clean (111) facet of Cu, reaction Ta(NMe2)5 → Ta(NMe2)4* + NMe2* (Ta(NMe2)5 = pentakis(dimethylamido)tantalum) at a full inhibitor layer of acetylacetone (enol) (bound by Hacac → C5H7O2* + ½ H2; 2.7 per nm²), 1.48 nm² surface unit cell by r²SCAN+rVV10 (remark: an unconfirmed saddle; the inhibitors move aside, over an unknown barrier) → transition-state Bader charge of the reacting Cu atom 0.22 e, transition-state Bader charge of the reacting Ta atom 2.54 e, transition-state Bader charge of the reacting N atom -1.08 e